## amorphous gallium zinc oxide with an atomic Ga:Zn ratio of 2:1, O atom (bonded to 2 Ga and 2 Zn; 2.84 Å from the defect) at interstitial H (charge -1; as a hydroxyl; nearest metals Zn at 2.3 Å, Ga at 2.4 Å, Ga at 2.5 Å, Ga at 2.7 Å and Ga at 2.8 Å)
DFT (r2SCAN) results
remark: not checked against measurements; a learned potential made the glass; metals trap two of the electrons; includes a lasting rearrangement of the glass; without the cell's charged background, about 0.2 eV higher per unit of positive charge; with the core hole its sign may differ
O 1s BE shift (initial state only) vs. mean O BE of the defect-free film: 0.34 eV
initial-state oxygen 1s core-electron binding energy minus that of the same atom without the defect: 0.00 eV

## amorphous In-Ga oxide (In:Ga = 1:2), O atom (neighbours Ga at 1.92 Å (which has 5 O), In at 2.13 Å (6 O), In at 2.14 Å (6 O), In at 2.38 Å (6 O)), defect-free, quenched sample 3
DFT (r2SCAN) results
remark: not checked against measurements; a learned potential made the glass
O 1s BE shift (initial state only) vs. mean O BE of the defect-free film: -0.30 eV

## amorphous InGaZnO_x (In/Ga/Zn molar ratio 2/3/1), O atom (bonded to 1 In, 1 Ga and 1 Zn; 3.39 Å from the defect) at an O vacancy with one H 3.0 Å away (charge -1; as H on metal; the missing O was bonded to 2 Ga and 1 Zn; the metals nearest to the vacant site are Zn at 1.8 Å, In at 2.0 Å, In at 2.5 Å, Ga at 3.3 Å and Ga at 3.5 Å)
DFT (r2SCAN) results
remark: not checked against measurements; a learned potential made the glass; metals trap two of the electrons, and in HSE06 such forms are almost never as stable as charge +1; includes a lasting rearrangement of the glass; without the cell's charged background, about 0.2 eV higher per unit of positive charge; with the core hole its sign may differ
O 1s BE shift (initial state only) vs. mean O BE of the defect-free film: -0.32 eV
initial-state oxygen 1s core-electron binding energy minus that of the same atom without the defect: 0.23 eV

## amorphous In-Ga-Zn oxide (In:Ga:Zn = 4:2:3), O atom (bonded to 2 In, 1 Ga and 1 Zn; 3.16 Å from the defect) at an O vacancy (charge +2; the missing O was bonded to 2 In, 1 Ga and 1 Zn; nearest metals In at 2.1 Å, Zn at 2.3 Å, Ga at 2.5 Å, In at 2.7 Å and In at 3.4 Å)
DFT (r2SCAN) results
remark: not checked against measurements; a learned potential made the glass; without the cell's charged background, about 0.2 eV higher per unit of positive charge; with the core hole its sign may differ
O 1s BE shift (initial state only) vs. mean O BE of the defect-free film: 0.53 eV
initial-state oxygen 1s core-electron binding energy minus that of the same atom without the defect: 0.28 eV

## amorphous gallium zinc oxide with an atomic Ga:Zn ratio of 5:1, O atom (bonded to 2 Ga and 1 Zn; 3.15 Å from the defect) at an O vacancy holding one H (charge +1; as H on metal; the missing O was bonded to 3 Ga; nearest metals Ga at 1.7 Å, Ga at 2.3 Å, Ga at 2.5 Å, Ga at 2.9 Å and Ga at 3.3 Å)
DFT (r2SCAN) results
remark: not checked against measurements; a learned potential made the glass; without the cell's charged background, about 0.2 eV higher per unit of positive charge; with the core hole its sign may differ
O 1s BE shift (initial state only) vs. mean O BE of the defect-free film: -0.60 eV
initial-state oxygen 1s core-electron binding energy minus that of the same atom without the defect: -0.05 eV

## amorphous indium zinc oxide with an atomic In:Zn ratio of 2:1, O atom (bonded to 3 In and 1 Zn; 3.75 Å from the defect) at interstitial H (charge -1; as a hydroxyl; nearest metals Zn at 2.2 Å, In at 2.3 Å, In at 2.4 Å, In at 2.6 Å and Zn at 2.7 Å)
DFT (r2SCAN) results
remark: not checked against measurements; a learned potential made the glass; it may ionize in a larger cell; metals trap two of the electrons, and in HSE06 such forms are almost never as stable as charge +1; includes a lasting rearrangement of the glass; without the cell's charged background, about 0.2 eV higher per unit of positive charge; with the core hole its sign may differ
O 1s BE shift (initial state only) vs. mean O BE of the defect-free film: 0.68 eV
initial-state oxygen 1s core-electron binding energy minus that of the same atom without the defect: 0.07 eV

## amorphous indium zinc oxide with an atomic In:Zn ratio of 1:2, O atom (bonded to 2 In and 2 Zn; 3.54 Å from the defect) at interstitial H (charge -1; as a hydroxyl; nearest metals Zn at 2.3 Å, Zn at 2.5 Å, In at 2.6 Å, In at 2.6 Å and In at 2.8 Å)
DFT (r2SCAN) results
remark: not checked against measurements; a learned potential made the glass; it may ionize in a larger cell; metals trap two of the electrons, and in HSE06 such forms are almost never as stable as charge +1; includes a lasting rearrangement of the glass; without the cell's charged background, about 0.2 eV higher per unit of positive charge; with the core hole its sign may differ
O 1s BE shift (initial state only) vs. mean O BE of the defect-free film: 0.48 eV
initial-state oxygen 1s core-electron binding energy minus that of the same atom without the defect: 0.21 eV

## amorphous InGaZnO_x (In/Ga/Zn molar ratio 3/2/1), O atom (bonded to 2 Ga and 1 Zn; 2.62 Å from the defect) at an O vacancy with one H 3.5 Å away (charge -1; as H on metal; the missing O was bonded to 1 Ga and 3 Zn; the metals nearest to the vacant site are Zn at 1.5 Å, Ga at 1.7 Å, Zn at 2.0 Å, In at 3.3 Å and Ga at 3.5 Å)
DFT (r2SCAN) results
remark: not checked against measurements; a learned potential made the glass; metals trap two of the electrons, and in HSE06 such forms are almost never as stable as charge +1; without the cell's charged background, about 0.2 eV higher per unit of positive charge; with the core hole its sign may differ
O 1s BE shift (initial state only) vs. mean O BE of the defect-free film: 0.18 eV
initial-state oxygen 1s core-electron binding energy minus that of the same atom without the defect: -0.10 eV